Computed values

* Co substituting for Ni at the Σ3 (111)[1-10] symmetric tilt grain boundary in CsCl-type NiAl, 3.52 solute atoms per nm²: r2SCAN + Landauer transport (remark: this method missed its lab check on pure metals' clean boundaries; what a magnetic solute adds depends strongly on the functional; the functionals differ on the solute's moment; may not be converged) Δγ_GB (specific resistance change from the clean GB) 0.182 fΩ m², resistance–area product (RA) 0.881 fΩ m², mean reflection coefficient for electrons 48.8 %, Landauer G/A 0.5536 ×10¹⁵ S/m²
* Al_Zn-doped MgZnO2 (Pmc21) at 6.25% site fraction, 1.3×10²¹ Al/cm³, ordered-alloy model without spin-orbit coupling, periodic arrangement of neutral dopant atoms, undoped bulk r2SCAN cell dimensions: HSE06 on r2SCAN geometries (remark: this method missed its lab check) Fermi energy E_F above the valence-band maximum (VBM) 4.823 eV, optical band gap widening 0.994 eV, electron optical mass 0.475 m0, unscreened Drude plasma energy 1.96 eV
* hydroxyl-terminated α-Al2O3(0001) (15.3 μ-OH/nm²), band of the bend of OH bonded to two Al (the 3rd highest in wavenumber of 3 such; 2 modes per cell) at the reacting site before the step Ru(dmbd)(CO)3 → Ru(dmbd)(CO)2* + CO (dmbd = 2,3-dimethylbutadiene), computational cell 1.4 nm² in area: PBEsol (remark: such values missed their lab check in r2SCAN+rVV10; less sure, as it couples to atoms that were held) harmonic band position averaged over modes with intensities as weights 737 cm⁻¹
* 2H-MoS2 in P63/mmc, #194, pair made of a sulfur vacancy and interstitial hydrogen, 2H polytype, at the measured lattice, charge -1, C3v symmetry, local vibrational mode: the 2nd highest of 2, 2-fold degenerate: r2SCAN proportion of the vibrational mode's kinetic energy localised on the hydrogen of the defect 0.97
* amorphous In-Ga-Zn oxide (In:Ga:Zn = 3:2:1), O atom (bonded to 2 In and 1 Ga at 1.83 to 2.20 Å), defect-free, quenched sample 5: HSE06 on r2SCAN geometries (remark: such values missed their lab check; a learned potential made the glass) C_Q (e²qQ/h) of ¹⁷O 5.37 MHz
* BN in F-43m, #216, zinc substituting for boron, charge 0, spin 1/2, about C3v symmetry, nucleus: Zn with 4 N at 1.80 to 1.86 Å, part of the defect, 1.86 Å from the atom with the most spin: DD-PBE0 on HSE06 geometries (remark: the isotropic part lacks core polarization) ⁶⁷Zn isotropic hyperfine interaction A_iso -47.0 MHz, axial component (A∥ − A_iso)/2 of the ⁶⁷Zn hyperfine tensor 17.9 MHz
* amorphous Ga-Zn-O with Ga:Zn = 1:2, O atom (bonded to 4 Zn at 1.95 to 2.03 Å), defect-free quenched configuration #6: HSE06 on r2SCAN geometries (remark: such values missed their lab check; a learned potential made the glass) C_Q (e²qQ/h) of ¹⁷O -1.56 MHz
* amorphous Ga2O3, Ga atom (bonded to 4 O; 3.94 Å from the defect) at interstitial H (charge -1; as a hydroxyl; nearest metals Ga at 2.4 Å, Ga at 2.5 Å, Ga at 2.7 Å, Ga at 2.9 Å and Ga at 3.2 Å): r2SCAN (remark: not checked against measurements; a learned potential made the glass; metals trap two of the electrons; includes a lasting rearrangement of the glass; without the cell's charged background, about 0.2 eV higher per unit of positive charge; with the core hole its sign may differ) initial-state contribution to the Ga 1s binding energy shift from the average over Ga atoms in the defect-free film 0.04 eV, initial-state contribution to the Ga 1s binding energy shift, referenced to the same atom with no defect present 0.10 eV
* the reaction MoOCl4* → MoCl4* + O* on Si-terminated Mo3Si(110) precovered with 5.2 I per nm², 1.35 nm² cell: optB88-vdW//rev-vdW-DF2 (remark: the same calculation in rev-vdW-DF2 missed its lab check on clean surfaces' barriers; the layer rearranges into a higher form than its reference, and a lower one may exist) intrinsic activation energy of the surface step, from the adsorbed reactant 1.44 eV, E_a,app (from the gas-phase reactant) -1.02 eV
* Nb substituting for W in amorphous Ni55W45, average over sites: PBEsol on r2SCAN geometries (remark: the same calculation in r2SCAN missed its lab check; a learned potential made the glass; only 1 site gave a value; sites were chosen for an easy hop of the host's atom) E_a(vacancy hop) − E_a(W self-hop), from barrier difference minus vacancy binding -0.37 eV
* Ga dangling bond (backed by three N) with added SH near the interface of Al2SiO5 on GaN(0001), interface 1 (Al2SiO5 on Ga-polar GaN(0001)), 0.8 Å into the GaN: r2SCAN (remark: one site in one model; the site was built around H, so may be tight; a lower structure may be missing; the passivant also bonds to other atoms; includes a wider rearrangement of the stack; its depth differs with its charge; not checked against measurements) SH binding energy (positive = bound), free-radical reference, Fermi level at the top of the GaN valence band 1.24 eV, E_b relative to an isolated SH radical (positive if bound), E_F at midgap of GaN 0.05 eV
* amorphous InGaZnO_x (In/Ga/Zn molar ratio 10/1/1), O atom (neighbours Zn at 1.86 Å (which has 3 O), In at 2.12 Å (4 O), In at 2.15 Å (6 O); 2.6 Å from the defect) at an O vacancy with one H 2.6 Å away (charge -1; as H on metal; the missing O was bonded to 3 In; the metals nearest to the vacant site are In at 1.9 Å, In at 2.2 Å, In at 2.3 Å, In at 2.9 Å and Zn at 3.2 Å): r2SCAN ΔSCF (remark: not checked against measurements; a learned potential made the glass; it may ionize in a larger cell; metals trap two of the electrons, and in HSE06 such forms are almost never as stable as charge +1; without the cell's charged background, about 0.2 eV higher per unit of positive charge) O 1s core-level binding energy shift relative to the O average in the defect-free film -0.63 eV
* reaction (CH3)2NNH2* → N(CH3)2* + NH2* on Ru(0001) precovered with 1.3 dmbd per nm², 1.59 nm² cell, dmbd: 2,3-dimethylbutadiene: optB88-vdW//rev-vdW-DF2 (remark: the same calculation in rev-vdW-DF2 missed its lab check on clean surfaces' barriers) intrinsic activation energy of the surface step, from the adsorbed reactant 0.36 eV
* α-cristobalite SiO2(101) with 4.9 single silanols per nm², C atom (bonded to H, 2 C and Sc; C-C 1.42 to 1.43 Å, C-Sc 2.44 Å) of intact adsorbed Sc(MeCp)3, coverage 0.61 per nm²: HSE06 ΔSCF on r2SCAN+rVV10 geometries (remark: not checked against measurements; partly dissociated, with a bond stretched by over 18%) core-level C 1s binding-energy shift (relative to C bonded to H, 2 C and Sc in gaseous Sc(MeCp)3, 1.41, 1.41 and 2.50 Å from its heavy neighbours) -1.08 eV
* zinc indium gallium oxide ZnInGaO4 in R3m, #160, gadolinium substituting for gallium, ordered structure, neutral charge state: PBEsol radial distance R of the 3 nearest O atoms from Gd 2.13 Å, Gd–O bond-stretching force constant (3 nearest O neighbours) 11.6 eV/Å², separation between gadolinium and its 4th closest neighboring oxygen atom 2.20 Å, bond-stretching force constant k between Gd and its 4th closest O atom 6.6 eV/Å², separation between gadolinium and its 5th closest neighboring oxygen atom 2.22 Å, bond-stretching force constant k between Gd and its 5th closest O atom 6.4 eV/Å²
* stibnite Sb2S3 in Pnma, Mo on Sb's site, on the 4c site with 5 S neighbours at a mean 2.70 Å, with the pure elements as reservoirs: r2SCAN+rVV10 with HSE06 band edges (remark: not checked against measurements) defect formation energy at mid-gap -0.12 eV, defect charge state q (E_F at midgap) 0.00 e